DFT results

## rocksalt TiN [No. 225], (001) surface plane, d_slab = 10.5 Å
PBEsol results
surface formation energy: 1.52 J m⁻²

## MgGeAs2 [No. 33], (010) surface plane, d_slab = 12.6 Å
PBEsol+D3 results
electron affinity: 4.16 eV

## ordered Hf0.5Zr0.5W0.5Mo1.5 [No. 160], Re-for-Mo substitution (ReMo), 1-in-12 replacement
PET-OMat-S (machine-learned potential) results
ΔE_sub: -0.53 eV

## Ta3WN4 [No. 187], neutral Ta-on-W antisite (TaW), vs. pure elements, 32 atoms/cell
PET-MAD-S 1.6 (machine-learned potential) results
ΔE_f: -2.66 eV

## ReO3-type MoO3 [No. 221]
PBE results
DOS within ~0.4 eV of E_F: 0.197 states/eV per atom

## TiGeO4 [No. 65], (010) surface plane, d_slab = 16.3 Å
r2SCAN results
remark: doubtful: it includes the strain energy of another functional's geometry
surface formation energy: 1.17 J m⁻²

## Si2CGe [No. 186], P-for-C substitution (PC), 1-in-8 replacement
PBE results
DOS within ~0.4 eV of E_F: 0.190 states/eV per atom

## MnNiAl2 [No. 123], (110) surface plane, d_slab = 3.9 Å
LDA results
mean distance to the closest neighbouring atom: 2.420 Å
extent of the slab's atomic coordinates along the surface normal: 2.225 Å
minimum nearest-neighbour distance: 2.414 Å

## WTaTe4 [No. 187]
rev-vdW-DF2 results
a-axis lattice constant: 3.603 Å
cell length c: 13.98 Å

## CaO [No. 139], neutral interstitial Li (Li_i), 32-atom simulation cell, +3% equibiaxial strain parallel to (001)
PBEsol+D3(BJ) results
remark: doubtful
total spin moment per cell: 0.183 μ_B
maximum local spin moment: 0.006 μ_B

## coloradoite (HgTe), (110) surface plane, d_slab = 4.6 Å
PBEsol results
electron affinity: 3.68 eV
experiment: HgTe (F-43m): electron affinity 5.5 eV

## AlN [No. 225], (110) surface plane, d_slab = 4.3 Å
PBE results
ionization potential (IP): 4.38 eV
experiment: AlN (P63mc): ionisation energy 9.5 eV (air-exposed epitaxial film, unchanged after sputter and anneal, synchrotron ARUPS)